DFT results

Formula & Space group & Case & experiment & Functional & Remark & Result \\
\hline
Y2TeSe2 & C2/m & - & - & LDA & doubtful: the gap is so narrow that the bands may be inverted & harmonic mean of the directional hole effective masses 0.291 mₑ \\
chalcopyrite copper aluminum diselenide & - & - & a = 5.617, c = 10.92 Å (chalcopyrite, 298 K) & r²SCAN & - & lattice parameter a 5.594 Å; lattice constant c 11.04 Å \\
ordered AlP0.2Sb0.4As0.4 & Cm & - & - & AM05 & - & theoretical band gap E_g 0.82 eV \\
Ba2LuSbO6 & Fm-3m & neutral He interstitial, 40-atom cell & - & LAK & - & theoretical largest spacing between adjacent energy levels near the Fermi level 4.603 eV; theoretical E_LUMO − E_HOMO 4.603 eV \\
ordered Na0.5Li0.5BeP & P-3m1 & (11-20)-oriented surface, 7.3 Å film & - & r²SCAN & - & electron affinity 2.93 eV \\
Rb2PdCl4F2 & C2/m & K-on-Rb substitution, 1 in 8 & - & r²SCAN & - & lattice parameter a 11.75 Å; b lattice parameter 6.796 Å; lattice constant c 6.921 Å; mean shortest interatomic distance from the doping site 2.769 Å; atomic volume change ΔΩ/Ω_0 -0.939 % \\
LaY5Al4 & P4/mmm & (101)-oriented surface, 10.5 Å film & - & r2SCAN+rVV10 & - & vacuum work function 3.60 eV \\
Ge6Si5C & Pm & Al-on-Si substitution (site 2 of 5), 1 in 10 & - & LDA & - & DOS within ~0.4 eV of E_F 0.149 states/eV per atom \\
Ta4NbMo2C7 & Cm & W-on-Mo substitution (site 1 of 2), 1 in 6 & - & MS-PBEl & doubtful: it includes the strain energy of another functional's geometry & substitution energy 0.23 eV \\
LaBiO3 & P21/c & - & - & MACE-MPA-0 (machine-learned potential) & - & K_0 43 GPa \\
ordered Cs0.5K0.5NaSe & P4mm & - & - & optB88-vdW & - & V/N 31.1 Å3/atom \\
hcp Sn & P63/mmc & (10-10) surface, 11.7 Å film & Sn (phase not stated): mean surface energy 0.68 J/m² (at melting point) & r²SCAN & doubtful: it includes the strain energy of another functional's geometry & surface energy γ 0.29 J m⁻² \\